{"compound": "TiCaCl5", "space_group": "C2/c, monoclinic", "method": "vdW-DF2", "largest spin moment on one atom [μB]": 0.913}
{"compound": "PtGaAlCu6O8", "space_group": "F-43m, cubic", "method": "HSE06 hybrid DFT", "largest spin moment on one atom [μB]": 0.757}
{"compound": "RuSrTeO6", "space_group": "P312, trigonal", "system": "(0001)-plane biaxial strain: -1.5%", "method": "GGA-PBEsol", "largest spin moment on one atom [μB]": 1.223, "energy relative to the unstrained cell [meV/atom]": 5.434, "mean in-plane stress, positive in tension [GPa]": -4.140}
{"compound": "ReCl4", "space_group": "Cmmm, orthorhombic", "method": "rev-vdW-DF2", "largest spin moment on one atom [μB]": 1.228}